DFT results

## TbMoO4F [P21/c, monoclinic]
r2SCAN results
nearest neighbours (Mo–O): 1.73 Å
nearest neighbours (Tb–F): 2.23 Å

## NbCuSi [I4/mmm]
r2SCAN results
mean Bader charge (Nb): 0.98 e
mean Bader charge (Cu): -0.25 e
mean Bader charge (Si): -0.73 e

## RbNaCuBr$_4$ [P$\bar{1}$]
r²SCAN+U+rVV10 results
energy above hull: 48 meV/atom
density: 3.81 g/cm³

## Ti8PtAu3 [P4/mmm]
r2SCAN results
absorption of a small sphere in water (400 to 700 nm): 14 μm²/μm³
absorption of a small sphere in water (700 to 1350 nm): 4.0 μm²/μm³

## Pb$_4$Hf$_2$Sb$_2$O$_{13}$ [Imm2]
r²SCAN + spin-orbit coupling results
valence spin splitting: 5 meV
valence spin splitting coefficient α: 0.16 eV Å
conduction spin splitting: 0.00 meV

## LiO$_3$ (lithium ozonide) [Imm2]
r2SCAN results
mean Bader basin volume (Li): 3.3 Å³
mean Bader basin volume (O): 11.9 Å³

## Tl$_3$AuO$_6$ [P$\bar{1}$]
r2SCAN results
interband onset: 0.30 eV
sunlight absorbed by an opaque piece: 74 %
daylight through a 10 nm film: 60 %
width of hyperbolic range: 0.00 eV
mean interband ε2 from 800 to 2500 nm: 1.1

## La$_5$MgCu$_4$ [P4/mmm]
r2SCAN results
colour CIELAB (L*): 78
colour CIELAB (a*): 0.00
colour CIELAB (b*): -2
colour CIELAB (C*): 2